DFT results

Q: What does r2SCAN give for Sc on Al's site in AuAl2 (space group Fm-3m)?
A: The Bader charge of Sc is 1.63 e, the magnetic moment of Sc is 0 μB, the relaxation volume is 8.6 Å³, the shortest Sc-Au distance is 2.68 Å and the shortest Sc-Al distance is 3.05 Å.

Q: What does r2SCAN give for F on O's site next to F on O's site in cubic Sc2O3 (space group Ia-3) (charge -2, atom: Sc with 4 O at 2.05 to 2.27 Å and 1 F at 2.13 Å, 1.9 Å from the defect) (remark: leaves out electrons in basins with no nucleus)?
A: The Bader charge of Sc (ground state) is 1.39 e and the change in the Bader charge of Sc (from the perfect crystal) is -0.68 e.